Calculated properties

| crystal | space group | case | functional | remark | vertical transition energy for radiative electron capture, initial charge state 0 [eV] |
|---|---|---|---|---|---|
| HZO | Pc | Hf vacancy, total magnetic moment 0 μB for q = 0 and 1 μB for q = -1 | DD-r²SCAN | the same atoms are lower as another defect; a lower electronic state was found; such values missed their lab check | 0.37 |